Q: What does DFT-r2SCAN give for rhombohedral KLi₂Cu₃As₂ (space group No. 166)?
A: The incompressibility is 26 GPa.

Q: What does DFT-r2SCAN give for monoclinic Ga₂Si₂O₇ (space group No. 14)?
A: The incompressibility is 130 GPa.